Computed values

## GeMgNa2Te4 (I-42m)
r²SCAN+rVV10 results
formation energy from the elements: -0.72 eV/atom

## Co3GaRh4 (Im-3m)
r²SCAN results
maximum atomic magnetic moment μ_max: 2.32 Bohr magnetons
μ_0M_s: 1.08 T
magnitude of the spin polarization at the Fermi level: 71 %
E(lowest non-FM order) − E(FM): 94 meV per magnetic atom

## AlCs2F5 (P4/mmm)
r²SCAN, under hydrostatic pressure results
hydrostatic bulk modulus: 27 GPa

## CdMn3S4 (Pmn21)
r²SCAN results
density: 3.75 g/cm3
formation energy with respect to competing phases: 10 meV atom⁻¹
cohesive energy of the solid: 3.85 eV/atom

## BiF3O2Th (P21/m)
r²SCAN results
formation energy from the elements: -3.27 eV/atom

## KBaFe4As4 (Cmmm)
r²SCAN results
formation energy from the elements: -0.54 eV/atom

## CrCs2I6Na (P-3m1)
r²SCAN+rVV10 results
formation energy from the elements: -1.27 eV/atom

## O3Pm2 (R-3c)
r²SCAN results
formation energy from the elements: -3.66 eV/atom